According to DFT (PBE), tetragonal PtRh$_3$CuAl$_3$ (space group P4mm) has a heat of formation of -0.85 eV/atom.
At the DFT (PBEsol) level, PtSn4-type IrSn$_4$ (+0.75% (001) biaxial strain) (remark: doubtful) shows an E$_{strain}$ of 0.859 meV/atom.